DFT results

## MoNbSe3Te (No. 156), substitutional As on the Se site (site 1 of 3), substitution level 1/12
rev-vdW-DF2 results
remark: doubtful: the cells may differ in a second way, such as a distortion that only some of them made, so their differences needn't come from the stated change
ΔE_sub: 1.20 eV

## HfSe8Ti2Zr (No. 25), substitutional Al on the Ti site (site 1 of 2), substitution level 1/4
DFT (PBEsol) results
remark: doubtful
ΔE_sub: 1.44 eV